DFT results

formula; system; theory; remark; momentum-transfer cross section (at 100 eV) [Å²]; momentum-transfer cross section (at 300 eV) [Å²]; momentum-transfer cross section (at 1000 eV) [Å²]; momentum-transfer cross section (at 3000 eV) [Å²]
an isolated pair of neutral Ga and W atoms; lowest electronic state found, classical scattering by the repulsive part of the potential, by centre-of-mass energy; scalar-relativistic LDA; not checked against measurements; 4.43; 2.86; 1.63; 0.923